DFT results

ZrCaTeO6 in P312, sulfur substituting for oxygen (S(O)), site fraction 1/18 | HSE06 hybrid DFT | lattice parameter along the a axis: 5.410 Å | unit-cell edge length c: 5.118 Å | mean distance between the dopant and its 2 nearest neighbours: 2.448 Å | change in average atomic volume: 4.294 %
MgSrBa2(110) in P4mm, t_film = 15.0 Å | r2SCAN meta-GGA | avg. NN distance rNN: 3.783 Å | film thickness (nucleus to nucleus): 12.42 Å | min. internuclear distance: 3.486 Å
ordered Cd0.25Zn0.75S0.75Se0.25 in Cm | HSE06 hybrid DFT | calculated direct gap Eg,dir: 2.622 eV
Zr6CN3 in C2 | r2SCAN meta-GGA | DOS within ~0.4 eV of EF: 0.371 states/eV per atom | Voigt–Reuss–Hill shear modulus: 118.2 GPa | E_VRH: 291.8 GPa | ΔE_mix vs. Immm Zr3N2 and Immm Zr3C2: -19.97 meV per atom | VRH Poisson's ratio: 0.235 | longitudinal wave velocity of the polycrystalline aggregate: 7.141 km s⁻¹